When S4 Ti2 V1 in C2/m is calculated with DFT-r2SCAN, the B/G is 1.34, the longitudinal speed of sound is 6.51 km/s, the transverse speed of sound is 3.98 km/s, the average acoustic velocity is 4.39 km/s, the Debye temperature (Θ_D) is 508 K and the κ_ph,min is 1.2 W m-1 K-1. We ran DFT-r2SCAN on La3 Si2 Zn2 in C2/m and found that its closest Si–Si contact distance is 2.45 Å, its first-neighbor distance r(Zn–Si) is 2.50 Å and its first-neighbor distance r(La–Zn) is 3.14 Å. When Pt6AgSb in Fm-3m is calculated with DFT-r2SCAN, the elastic stiffness C11 is 271 GPa, the elastic stiffness C12 is 193 GPa and the elastic stiffness C44 is 64.9 GPa. We ran DFT-r2SCAN on Ir1 Y1 Zn4 in F-43m and found that its compression modulus is 133 GPa.